Calculated properties

strontium thulium oxide (SrTm<sub>2</sub>O<sub>4</sub>) [Cmcm, no. 63], H<sub>i</sub> center by derived from HSE06, and from the study of a defect (r2SCAN, against HSE06's band edges) (remark: 4f levels left out) => ΔE<sub>f</sub>(H⁺) for E<sub>F</sub> at the donor level of hydrogen 1.83 eV
gallium hafnium tantalum oxide (GaHf<sub>2</sub>TaO<sub>8</sub>) [Imm2, no. 44], H<sub>i</sub> center by derived from HSE06, and from the study of a defect (r2SCAN, against HSE06's band edges) => ΔE<sub>f</sub>(H⁺) for E<sub>F</sub> at the donor level of hydrogen 1.92 eV
Mg2ZnO3 [I4/mmm], interstitial H by derived from HSE06, and from the study of a defect (r2SCAN, against HSE06's band edges, with one trapped carrier's self-interaction removed), and from the study of a defect (r2SCAN, against HSE06's band edges) => ΔE<sub>f</sub>(H⁺) for E<sub>F</sub> at the donor level of hydrogen 3.51 eV
zirconium niobium oxide (ZrNb<sub>2</sub>O<sub>7</sub>) [C2/c, no. 15], H<sub>i</sub> center by derived from HSE06, and from the study of a defect (r2SCAN, against HSE06's band edges, with one trapped carrier's self-interaction removed), and from the study of a defect (r2SCAN, against HSE06's band edges) => ΔE<sub>f</sub>(H⁺) for E<sub>F</sub> at the donor level of hydrogen 1.22 eV
ordered In<sub>0.5</sub>Ga<sub>1.5</sub>O<sub>3</sub> [P-1, no. 2], H<sub>i</sub> center by derived from HSE06, and from a hydrogen-like model (on r2SCAN's band mass), and from the study of a defect (r2SCAN, against HSE06's band edges) => ΔE<sub>f</sub>(H⁺) for E<sub>F</sub> at the donor level of hydrogen 1.45 eV
lanthanum vanadium oxide (LaVO<sub>4</sub>) [I4<sub>1</sub>/a, no. 88], H<sub>i</sub> center by derived from HSE06, and from the study of a defect (r2SCAN, against HSE06's band edges) => ΔE<sub>f</sub>(H⁺) for E<sub>F</sub> at the donor level of hydrogen 1.38 eV